DFT results

formula & symmetry & case & theory & remark & E$_b$ (Marcus), electron capture, q = +2 [eV] & hole capture barrier from Marcus theory (initial charge state +1) [eV] \\
\hline
β-Si3N4 & P63/m & C on Si's site next to a vacancy of N, on the N site with 3 Si neighbours at a mean 1.73 Å, net spin 1 μB at charge +2 and 0 μB at charge +1 & HSE06 & one charge is never the lowest (negative U); from an extrapolated curve; such barriers missed their lab check, and real ones can be far lower & 2.43 & 0.22 \\